Task: estimate the BEEF-vdW result for orthorhombic Pb2 S3 Sn2 Te1 in #25.
Answer: volume 29.5 Å³ per atom